Simulation summary

Compound & Space group & System & Theory & Remark & Result \\
\hline
intermetallic Y$_5$LuRu$_4$Ni$_2$ & No. 139 & - & r2SCAN & - & density ρ 8.239 g/cm^3; mean nearest-neighbour (NN) spacing 2.904 Å; cell length a 4.796 Å; lattice constant c 19.99 Å; average distance from Y to its 8 nearest neighbors 2.917 Å; average distance from Lu to its 8 nearest neighbors 2.938 Å \\
Hf5SnSb2 & C2/c & Al substituting for Sn, 1 in 4 & LDA & - & electronic density of states near the Fermi level (within about 0.4 eV) 0.697 states/eV per atom \\
CsK3Mg2Pb2 & Pm & Sc substituting for Mg, 1 in 8 & r²SCAN+rVV10 & doubtful: it includes the strain energy of another functional's geometry & energy of substitution 1.1 eV \\
intermetallic VPd$_7$ (100) & No. 139 & slab thickness = 9.7 Å & r2SCAN & doubtful & mean nearest-neighbour (NN) spacing 2.653 Å; height difference between the highest and lowest nuclei in the film 7.880 Å; minimum interatomic distance 2.568 Å \\
Sn$_2$Se$_3$ (tin selenide) & No. 167 & (0001) slab, slab thickness = 9.7 Å & HSE06 & - & electronic density of states near the Fermi level (within about 0.2 eV) 0.542 states/eV per atom \\
Hf4AlC2Sb & P-6m2 & Bi substituting for Sb, 1 in 4 & r2SCAN & - & cell length a 3.329 Å; lattice constant c 14.12 Å; mean dopant-site bond length (CN = 12) 3.176 Å; atomic volume change ΔΩ/Ω$_0$ 0.551 % \\
LaScO$_3$ (lanthanum scandium oxide) & No. 11 & (001) slab, slab thickness = 19.2 Å & TASK & - & valence band maximum below the vacuum level 5.2 eV \\
Ti$_6$Sn$_2$O (titanium tin oxide) & No. 164 & (0001) slab, slab thickness = 18.9 Å & LDA & - & work function φ 4.5 eV \\
YScIn$_2$N$_4$ (yttrium scandium indium nitride) & No. 119 & (100) slab, slab thickness = 9.4 Å & r2SCAN & - & CBM depth below vacuum 2.8 eV \\
BiCs$_3$CuRb$_2$Sb & No. 160 & - & PBEsol & doubtful & relative permittivity ε$_r$ (electronic contribution, averaged over directions) 7.641; n$_∞$ (orientational average) 2.764 \\
intermetallic Mo$_6$PtNi & No. 123 & Nb$_\text{Mo}$ (next to 8 Mo and 4 Ni), 1 out of 24 & PBEsol & - & energy of substitution 0.0 eV \\
intermetallic V$_8$Mo (100) & No. 139 & slab thickness = 8.9 Å & HSE06 & - & work function φ 3.6 eV \\
intermetallic ScZrIrAg (110) & No. 216 & slab thickness = 7.0 Å & optB88-vdW & doubtful: it includes the strain energy of another functional's geometry & surface energy 1.4 J m⁻² \\
intermetallic Mg$_3$ZrIr$_4$ & No. 123 & Pt$_\text{Ir}$, 1 out of 16 & PET-OMat-S (machine-learned potential) & - & energy of substitution -0.9 eV \\
ZrNiGa & P-62m & (10-10) surface, 5.9 Å film & r²SCAN+SOC & doubtful: it includes the strain energy of another functional's geometry & surface energy 2.3 J m⁻² \\
Sr$_2$Ta$_2$O$_7$ (strontium tantalum oxide) & No. 12 & N$_\text{O}$ (3-fold site), 1 out of 21 & SCAN+rVV10 & - & net spin magnetic moment per cell 1 μB; maximum site-projected spin moment 0.568 μB \\
intermetallic PdNi$_4$ (100) & No. 12 & slab thickness = 3.6 Å & PBEsol & - & electronic density of states near the Fermi level (within about 0.2 eV) 2.020 states/eV per atom; DOS spin polarization near E$_F$ -76.92 %; maximum site-projected spin moment 0.808 μB \\
TlMnVCl$_6$ (thallium manganese vanadium chloride) & No. 149 & - & PBEsol & - & K$_0$ 22 GPa \\
Sc$_2$Pt$_3$CuSi$_4$ (scandium platinum copper silicide) & No. 115 & Si$_\text{i}^{0}$, 40-atom supercell, referenced to the pure elements & HSE06 & doubtful: it includes the strain energy of another functional's geometry & formation energy 2.2 eV \\
Nb$_4$NiInC$_2$ (niobium nickel indium carbide) & No. 187 & O$_\text{i}^{0}$, 32 atoms/cell & r²SCAN+rVV10 & - & electronic density of states near the Fermi level (within about 0.4 eV) 0.478 states/eV per atom \\
intermetallic WTi$_2$Al$_3$ & No. 38 & - & r2SCAN & - & electronic density of states near the Fermi level (within about 0.4 eV) 0.659 states/eV per atom \\
BaSr3TiCoO8 & Amm2 & - & PBEsol & doubtful: the average over energy may be far from the value at the Fermi level itself, and can even change the other way & electronic density of states near the Fermi level (within about 0.4 eV) 0.325 states/eV per atom \\
intermetallic Ir$_3$Rh & - & (111) surface slab, around 9 Å in thickness & LDA & doubtful & electronic density of states near the Fermi level (within about 0.2 eV) 1.148 states/eV per atom \\
ordered CdSn$_{0.5}$Si$_{0.5}$As$_2$ & No. 121 & - & HSE12s & - & electronic density of states near the Fermi level (within about 0.4 eV) 0.066 states/eV per atom \\